Computed values

Within DFT (r2SCAN), O substituting for N at the Σ3 (111)[1-10] symmetric tilt grain boundary in rock-salt TiN (substituting for N 1.3 Å from the boundary plane, one solute atom per 0.70 nm²) (remark: not checked against measurements) is found to have a ΔE_seg from a substitutional site in bulk TiN (negative = attractive) of -0.09 eV.